We ran HSE06+D3(BJ) on an isolated sheet of Hf4PtS10 (C2/m) (1-layer) (remark: doubtful: the run may have ended in a false, metastable or unconverged electronic or spin state) and found that its ionization potential (IP) is 6.8 eV.
We ran PBEsol on Sr3AgIn(001) surface (Cmcm) (5.6 Å thick) and found that its E_surf is 0.5 J/m2.
When neutral interstitial N (N_i) in LaPd4P2 (P4_2/mnm) (calculated in a cell of 28 atoms) is calculated with r²SCAN, the D(E) averaged from about 0.4 eV below to about 0.4 eV above EF is 0.511 states/eV per atom.
When the (110) surface of AgAsO3 (C2/m) (16.3 Å film) is calculated with PBEsol, the ionization potential (IP) is 6.1 eV.
We ran r²SCAN on Bi substituting for Si (site 5 of 6) in Ti3VSi8 (C2) (1 in 24) and found that its D(E) averaged from about 0.4 eV below to about 0.4 eV above EF is 0.415 states/eV per atom.
When Cs2IrOCl5(001) surface (Cmcm) (4.3 Å thick) is calculated with HSE06, the magnetization M is 0.2 μ_B/atom.
We ran HSE06 on Sc8In4Al4ON15 (R3m) and found that its calculated largest energy gap near the Fermi level is 1.876 eV and its calculated gap between the highest occupied and lowest unoccupied levels is 0.000 eV.
When Ga incorporated on the Sn sublattice (Ga_Sn) in InSnSb (P3m1) (16.7% Ga-doped) is calculated with LAK, the D(E) averaged from about 0.4 eV below to about 0.4 eV above EF is 0.353 states/eV per atom.
When Ta2NbSbO10 (Cm) is calculated with LDA, the calculated largest energy gap near the Fermi level is 2.150 eV and the calculated gap between the highest occupied and lowest unoccupied levels is 2.150 eV.
We ran r2SCAN+D3(BJ)-ATM on InAlTe3(010) surface (Cc) (6.4 Å thick) and found that its ionization potential (IP) is 5.5 eV.
When Co2Ag3Cu(11-20) surface (P3m1) (4.0 Å thick) is calculated with PBEsol, the magnetization M is 0.6 μ_B/atom.
We ran MGGAC on an isolated sheet of Ag2CrBr6 (R-3) (1-layer) and found that its magnetization M is 0.2 μ_B/atom.
We ran MS-PBEl on CdZn6O7 (C2) and found that its calculated largest energy gap near the Fermi level is 0.599 eV and its calculated gap between the highest occupied and lowest unoccupied levels is 0.599 eV.
We ran r²SCAN on Ni2SnS4 (Fd-3m) and found that its enthalpy of formation is -0.4 eV atom⁻¹.
We ran r²SCAN on Sc incorporated on the Ta sublattice (Sc_Ta) (next to 2 Ag, 7 Al, 3 Cu and 4 Ta) in Ta2AgCuAl2 (Pm) (on 1 of 12 sublattice sites) and found that its cell length a is 5.068 Å, its b lattice parameter is 8.220 Å, its c lattice constant is 5.122 Å, its average distance from the impurity site to the 16 nearest atoms is 3.038 Å and its change in cell volume per atom is 0.975 %.
When ordered In0.875Ga0.125Se0.875S0.125 (Pm) is calculated with r2SCAN+D3(BJ), the calculated largest energy gap near the Fermi level is 0.897 eV and the calculated gap between the highest occupied and lowest unoccupied levels is 0.897 eV.
We ran OFR2 on Pd7InGe2 (I4/mmm) (remark: doubtful: it includes the strain energy of another functional's geometry) and found that its enthalpy of formation is -0.5 eV atom⁻¹.
When the (11-20) surface of corundum-type In2O3 (R-3c) (8.3 Å film) is calculated with HISS, the CBM depth below vacuum is 5.2 eV. Experimentally, In2O3 (Ia-3) has an electron affinity of 4.5 eV.
We ran r2SCAN+rVV10 on a neutral Pb-on-Fe antisite (site 2 of 2) in PbFe2P4O14 (P-1) (42-atom cell) (remark: not the ground state) and found that its calculated largest energy gap near the Fermi level is 1.262 eV and its calculated gap between the highest occupied and lowest unoccupied levels is 0.327 eV.
When a neutral vacant C site (Va_C) (next to 5 Nb and 1 Ti) in TiNb4TaC6 (P1) (pure-element reservoirs, 36-atom supercell) is calculated with r2SCAN+SOC (remark: doubtful: it includes the strain energy of another functional's geometry), the energy of formation is 0.3 eV.
When O substituting for B (site 1 of 4) in FeNi5B6 (Amm2) (1 in 18) is calculated with PBEsol, the D(E) averaged from about 0.4 eV below to about 0.4 eV above EF is 0.410 states/eV per atom, the spin polarization near EF is -5.76 %, the total spin moment per cell is 1.772 μ_B and the highest spin magnetic moment among all atomic sites is 0.742 μ_B.
We ran r²SCAN on a neutral vacant Ni site (Va_Ni) in CoFeNiO4 (Imma) (pure-element reservoirs, 28-atom supercell) and found that its energy of formation is 2.7 eV.
When Sc2V2O7(010) surface (C2/m) (13.3 Å thick) is calculated with HISS (remark: doubtful), the ionization potential (IP) is 5.5 eV.
We ran optB88-vdW on the (100) surface of YRu2CP (Cmcm) (5.6 Å film) and found that its D(E) averaged from about 0.2 eV below to about 0.2 eV above EF is 0.729 states/eV per atom.
When CsNaHgTe2(100) surface (I-4m2) (11.9 Å thick) is calculated with WC, the calculated min. direct gap is 0.664 eV.
We ran v2-sregTM on Co2Sb3(10-11) surface (R-3c) (10.5 Å thick) and found that its D(E) averaged from about 0.2 eV below to about 0.2 eV above EF is 0.852 states/eV per atom.
We ran PBEsol on a neutral Zn antisite on the Rh site (Zn_Rh) in RhCu2Zn5 (C2/m) (calculated in a cell of 32 atoms) and found that its D(E) averaged from about 0.4 eV below to about 0.4 eV above EF is 0.290 states/eV per atom.
When Ba2CaB2S6 (C2/m) is calculated with PET-OMAD-S (machine-learned potential), the enthalpy of formation is -1.4 eV atom⁻¹.
When Fe substituting for Ru in V5RuGe2 (P-4m2) (1 in 4) is calculated with r²SCAN, the energy of substitution is 1.2 eV.
We ran BEEF-vdW on Ta incorporated on the Zr sublattice (Ta_Zr) in a sheet of ordered Zr0.5Ti0.5SeTe (on 1 of 12 sublattice sites) (remark: doubtful) and found that its workfunction is 5.0 eV.
When Sc8Ni6InSn (P2/m) is calculated with PBEsol, the D(E) averaged from about 0.4 eV below to about 0.4 eV above EF is 0.694 states/eV per atom, the isotropic shear modulus μ (Hill approximation) is 37.30 GPa, the Hill Young's modulus EH is 100.2 GPa, the maximum zone-centre phonon frequency ω_max of the modelled cell is 265.1 1/cm, the Poisson's ratio νH in the Hill approximation is 0.343 and the polycrystalline longitudinal elastic wave velocity vl is 5.170 km/s.
We ran HSE06 on ZrTi2Co2Si3 (Cmcm) and found that its calculated bandgap energy is 0.0 eV.